SnMgGe2O6 (space group R3), two-dimensional (2D) nanosheet, 2-layer
functional: HSE06
remark: doubtful
electron affinity: 2.24 eV

ordered WSe0.5Te1.5 (space group Pmc21), two-dimensional (2D) nanosheet, 3-layer
functional: HSE06
remark: doubtful
electron affinity: 3.36 eV

In2HgCu2S5 (space group Cm), (010) surface plane, thickness t = 5.9 Å
functional: HISS
electron affinity: 4.70 eV

ordered InSe0.75S0.25, two-dimensional (2D) nanosheet
functional: PBEsol
remark: doubtful
electron affinity: 4.44 eV

HgCdMgS3 (space group Imm2), (010) surface plane, thickness t = 4.1 Å
functional: MS-PBEl
electron affinity: 3.65 eV

Sc4GeO8 (space group C2/m), (110) surface plane, thickness t = 8.9 Å
functional: r²SCAN
electron affinity: 1.56 eV

TaYN2O (space group Pnma), (001) surface plane, thickness t = 11.0 Å
functional: r²SCAN
electron affinity: 2.91 eV

FeRaLiF6 (space group P312), (11-20) surface plane, thickness t = 8.0 Å
functional: r2SCAN+rVV10
electron affinity: 4.69 eV

PtSnHfS6 (space group P312), two-dimensional (2D) nanosheet, 4-layer
functional: HISS
electron affinity: 4.81 eV

GaMgNO (space group Pca21), (100) surface plane, thickness t = 8.4 Å
functional: r²SCAN
electron affinity: 3.07 eV

Cu2CaS2 (space group P-3m1), (11-20) surface plane, thickness t = 15.4 Å
functional: EV93
electron affinity: 2.23 eV

Pb2MgS2Se (space group P3m1), (11-20) surface plane, thickness t = 8.1 Å
functional: WC
electron affinity: 3.24 eV